Calculated properties

formula & system & functional & remark & log10(R_Cu(111)/R_HfO2) for uptake at 150 °C & log10(R_Cu(111)/R_HfO2) for uptake at 250 °C & log10(R_Cu(111)/R_HfO2) for uptake at 350 °C \\
\hline
bare Cu(111) versus amorphous HfO2 with 6.7 OH per nm² & initial uptake of (cyclopentadienyl)tris(dimethylamido)hafnium after the inhibitor pyridine (100 Pa; a layer with a one-molecule gap in each cell wherever it stays), precursor at 10 Pa & transition-state theory on optB88-vdW//r2SCAN+rVV10 (no better than guessing on published processes) & r2SCAN+rVV10 missed its lab check on sticking probabilities; first steps on ideal surfaces, not a film's selectivity; one patch of a glass that a learned potential made; this approach missed its lab check on selectivity; uptake on Cu(111) is rough & -0.1 & -0.8 & -1.6 \\